Computed values

Hf0.5Zr0.5O2 in the tetragonal P42/nmc phase with 6.25% tin substitution on the cation sublattice (epitaxially strained to the (001) plane of the polar phase at -2% biaxial strain, in its own lowest-energy orientation, single Hf15Zr15Sn2O64 SQS) was studied in r²SCAN+rVV10, where its average in-plane normal stress, (σ1 + σ2)/2, tension positive equals -3.7 GPa. Within r²SCAN+rVV10, m-phase ZrO2 (P21/c) with a titanium content of 12.5% of all cations (epitaxially strained to the (111) plane of the polar phase at 0% biaxial strain, in its own lowest-energy orientation, single Zr28Ti4O64 SQS) (remark: the monoclinic phase is strongly distorted) is found to have an average in-plane normal stress, (σ1 + σ2)/2, tension positive of 2.2 GPa.